Computed values

According to r²SCAN+U+rVV10, Ag$_2$MnBr$_6$ (space group Pnnm) has an Ag 4d contribution to N(E$_F$) in states per eV per Ag atom of 0.56, a Mn 3d contribution to N(E$_F$) in states per eV per Mn atom of 0.35 and a Br 4p contribution to N(E$_F$) in states per eV per Br atom of 0.66.
At the DFT-r2SCAN level, VPd$_6$Cu (space group P4/mmm) shows a V 3d contribution to N(E$_F$) in states per eV per V atom of 1.14, a Pd 4d contribution to N(E$_F$) in states per eV per Pd atom of 0.89 and a Cu 3d contribution to N(E$_F$) in states per eV per Cu atom of 0.28.
At the DFT-r2SCAN level, Y$_2$Mg$_6$Zr (space group P6/mmm) shows an Y 4d contribution to N(E$_F$) in states per eV per Y atom of 1.18 and a Zr 4d contribution to N(E$_F$) in states per eV per Zr atom of 1.45.
According to DFT-r2SCAN, La6AgSn (space group I4/mmm) has a La 5d contribution to N(E$_F$) in states per eV per La atom of 0.78, a La 4f contribution to N(E$_F$) in states per eV per La atom of 0.075, an Ag 4d contribution to N(E$_F$) in states per eV per Ag atom of 0.039, a Sn 5s contribution to N(E$_F$) in states per eV per Sn atom of 0.021 and a Sn 5p contribution to N(E$_F$) in states per eV per Sn atom of 0.30.
At the DFT-r2SCAN level, ZrNi$_6$Sn (space group P4/mmm) shows a Zr 4d contribution to N(E$_F$) in states per eV per Zr atom of 0.13, a Ni 3d contribution to N(E$_F$) in states per eV per Ni atom of 0.21, a Sn 5s contribution to N(E$_F$) in states per eV per Sn atom of 0.019 and a Sn 5p contribution to N(E$_F$) in states per eV per Sn atom of 0.24.
At the DFT-r2SCAN level, Pd$_4$SiAs (space group Pnma) shows a Pd 4d contribution to N(E$_F$) in states per eV per Pd atom of 0.25, a Si 3p contribution to N(E$_F$) in states per eV per Si atom of 0.26, an As 4s contribution to N(E$_F$) in states per eV per As atom of 0.13 and an As 4p contribution to N(E$_F$) in states per eV per As atom of 0.52.
According to DFT-r2SCAN, Fe$_2$Ni$_5$Rh (space group Pbam) has a Fe 3d contribution to N(E$_F$) in states per eV per Fe atom of 0.19, a Ni 3d contribution to N(E$_F$) in states per eV per Ni atom of 0.41 and a Rh 4d contribution to N(E$_F$) in states per eV per Rh atom of 0.35.
According to DFT-r2SCAN, HfNiZnAl (space group F$\bar{4}$3m) has a Hf 5d contribution to N(E$_F$) in states per eV per Hf atom of 0.49, a Ni 3d contribution to N(E$_F$) in states per eV per Ni atom of 0.39, a Zn 3d contribution to N(E$_F$) in states per eV per Zn atom of 0.009 and an Al 3p contribution to N(E$_F$) in states per eV per Al atom of 0.18.
At the DFT-r2SCAN level, Ti$_2$Ni$_2$Rh (space group P4/mbm) shows a Ti 3d contribution to N(E$_F$) in states per eV per Ti atom of 1.36, a Ni 3d contribution to N(E$_F$) in states per eV per Ni atom of 0.39 and a Rh 4d contribution to N(E$_F$) in states per eV per Rh atom of 0.46.
At the DFT-r2SCAN level, Ba2Mg4Ge3Bi (space group P-4m2) shows a Ba 5d contribution to N(E$_F$) in states per eV per Ba atom of 0.066, a Ge 4s contribution to N(E$_F$) in states per eV per Ge atom of 0.012, a Ge 4p contribution to N(E$_F$) in states per eV per Ge atom of 0.32, a Bi 6s contribution to N(E$_F$) in states per eV per Bi atom of 0.034 and a Bi 6p contribution to N(E$_F$) in states per eV per Bi atom of 0.24.
According to r²SCAN+rVV10, LaYTe2 (space group R3m) has a La 5d contribution to N(E$_F$) in states per eV per La atom of 0.61, a La 4f contribution to N(E$_F$) in states per eV per La atom of 0.13, an Y 4d contribution to N(E$_F$) in states per eV per Y atom of 0.51, a Te 5s contribution to N(E$_F$) in states per eV per Te atom of 0.004 and a Te 5p contribution to N(E$_F$) in states per eV per Te atom of 0.033.
At the DFT-r2SCAN level, Ti$_2$CuAu (space group P4mm) shows a Ti 3d contribution to N(E$_F$) in states per eV per Ti atom of 0.67, a Cu 3d contribution to N(E$_F$) in states per eV per Cu atom of 0.056 and an Au 5d contribution to N(E$_F$) in states per eV per Au atom of 0.047.
At the DFT-r2SCAN level, NbVW$_2$ (space group F$\bar{4}$3m) shows a Nb 4d contribution to N(E$_F$) in states per eV per Nb atom of 0.70, a V 3d contribution to N(E$_F$) in states per eV per V atom of 1.21 and a W 5d contribution to N(E$_F$) in states per eV per W atom of 0.44.
At the DFT-r2SCAN level, La$_6$MgSi$_2$ (space group Immm) shows a La 5d contribution to N(E$_F$) in states per eV per La atom of 0.92, a La 4f contribution to N(E$_F$) in states per eV per La atom of 0.077 and a Si 3p contribution to N(E$_F$) in states per eV per Si atom of 0.19.
According to DFT-r2SCAN, Pt$_2$AuIn (space group I4/mmm) has a Pt 5d contribution to N(E$_F$) in states per eV per Pt atom of 0.25, an Au 5d contribution to N(E$_F$) in states per eV per Au atom of 0.10, an In 5s contribution to N(E$_F$) in states per eV per In atom of 0.058 and an In 5p contribution to N(E$_F$) in states per eV per In atom of 0.22.
At the DFT-r2SCAN level, Ca$_2$LaNi$_8$Pt (space group R$\bar{3}$m) shows a Ca 3d contribution to N(E$_F$) in states per eV per Ca atom of 0.15, a La 5d contribution to N(E$_F$) in states per eV per La atom of 0.30, a La 4f contribution to N(E$_F$) in states per eV per La atom of 0.044, a Ni 3d contribution to N(E$_F$) in states per eV per Ni atom of 0.64 and a Pt 5d contribution to N(E$_F$) in states per eV per Pt atom of 0.23.
At the DFT-r2SCAN level, LiBi$_2$PtO$_6$ (space group P2$_1$/c) shows a Bi 6s contribution to N(E$_F$) in states per eV per Bi atom of 0.20, a Bi 6p contribution to N(E$_F$) in states per eV per Bi atom of 0.081, a Pt 5d contribution to N(E$_F$) in states per eV per Pt atom of 0.89 and an O 2p contribution to N(E$_F$) in states per eV per O atom of 0.44.
According to DFT-r2SCAN, Zr$_4$PdAs (space group P4/mcc) has a Zr 4d contribution to N(E$_F$) in states per eV per Zr atom of 1.01, a Pd 4d contribution to N(E$_F$) in states per eV per Pd atom of 0.16, an As 4s contribution to N(E$_F$) in states per eV per As atom of 0.028 and an As 4p contribution to N(E$_F$) in states per eV per As atom of 0.11.
According to DFT-r2SCAN, HfVP (space group Pnma) has a Hf 5d contribution to N(E$_F$) in states per eV per Hf atom of 0.41, a V 3d contribution to N(E$_F$) in states per eV per V atom of 0.69 and a P 3p contribution to N(E$_F$) in states per eV per P atom of 0.063.
According to DFT-r2SCAN, Mg$_2$Ir$_2$Zn (space group P4/mbm) has an Ir 5d contribution to N(E$_F$) in states per eV per Ir atom of 0.94 and a Zn 3d contribution to N(E$_F$) in states per eV per Zn atom of 0.054.
According to DFT-r2SCAN, Ba$_3$InGaGe$_2$ (space group Imm2) has a Ba 5d contribution to N(E$_F$) in states per eV per Ba atom of 0.51, an In 5s contribution to N(E$_F$) in states per eV per In atom of 0.037, an In 5p contribution to N(E$_F$) in states per eV per In atom of 0.23, a Ga 4s contribution to N(E$_F$) in states per eV per Ga atom of 0.040, a Ga 4p contribution to N(E$_F$) in states per eV per Ga atom of 0.27 and a Ge 4s contribution to N(E$_F$) in states per eV per Ge atom of 0.008.
At the DFT-r2SCAN level, BaAg2AlS4 (space group I222) shows an Ag 4d contribution to N(E$_F$) in states per eV per Ag atom of 0.39, a Ba 5d contribution to N(E$_F$) in states per eV per Ba atom of 0.054, an Al 3p contribution to N(E$_F$) in states per eV per Al atom of 0.039 and a S 3p contribution to N(E$_F$) in states per eV per S atom of 0.56.
According to DFT-r2SCAN, LaMg$_8$Zn$_4$ (space group I4/mmm) has a La 5d contribution to N(E$_F$) in states per eV per La atom of 0.90, a La 4f contribution to N(E$_F$) in states per eV per La atom of 0.086 and a Zn 3d contribution to N(E$_F$) in states per eV per Zn atom of 0.004.
According to DFT-r2SCAN, Be$_4$B (space group P4/nmm) has a B 2p contribution to N(E$_F$) in states per eV per B atom of 0.11.